Computed values

PBE+U run on Cs2CuBiF6 [P4/mmm, tetragonal] finished: theoretical smallest direct gap = 0.493 eV
PW91 run on cubic perovskite SrVO3 (remark: doubtful) finished: spin polarisation near the Fermi level = 21.93 %, largest spin moment on one atom = 0.466 μB
vdW-DF-cx run on Hf4ZrC2N3 [Imm2, orthorhombic], -0.5% isotropic strain within the (001) plane finished: density of states within about 0.2 eV of the Fermi level = 0.269 states/eV per atom
PBEsol run on Hf2ZrCN2 [I4/mmm] finished: resistivity times mean free path, ρλ (along c) = 18.67 10⁻¹⁶ Ω m²